compound, symmetry, system, functional, remark, net magnetization [μB per atom]
NiIr3Co4, "C222, #21", -, LDA, -, 0.64
Co4AlIn2Ge, Pmmm, +1.5% biaxial strain in the (001) plane, LDA, -, 0.25
Mn2FeSi, "F-43m, #216", -, HSE03, not the ground state, 2.66
BaCo2O6, "P-31m, #162", -, LDA, -, 0.00